First-principles data

* alpha-Tl, (10-11) surface: r2SCAN+rVV10 surface energy 0.52 J/m2; vs measured: Tl (phase not stated): mean surface energy = 0.56 J/m² (553 K)
* CaGe4O9 (space group C2), neutral V_O center: HSE06 change of the net moment by a vacancy 0.00 μB
* Mg4ZrTi5O16 (space group Cm): r2SCANh theoretical least direct gap 4.19 eV, theoretical band gap with spin-orbit coupling 4.07 eV, density 3.94 g/cm³, energy above competing phases 83 meV/atom
* hexagonal close-packed La, (10-11) surface: r2SCAN surface energy 0.75 J/m2